{"formula": "gaseous Ti(OiPr)4⁻", "case": "doublet, anion of: tetraisopropoxotitanium (TTIP)", "xc": "ωB97X-D3(BJ)", "center-to-ligand d_min(Ti–O) [Å]": 1.903, "maximum Ti–O distance (central atom to ligand) [Å]": 1.940, "smallest angle between two Ti–O bonds at the same Ti atom [degrees]": 102, "largest ∠O–Ti–O [degrees]": 117}
{"formula": "gaseous Ti(OMe)4(OH2)", "xc": "PBE0-D3(BJ)", "shortest Ti-O distance, centre to ligand [Å]": 1.791, "longest titanium-oxygen distance from centre to ligand [Å]": 2.386, "central Ti atomic charge from intrinsic atomic orbitals [e]": 1.52, "q(Ti) of the central atom from Bader analysis [e]": 2.34}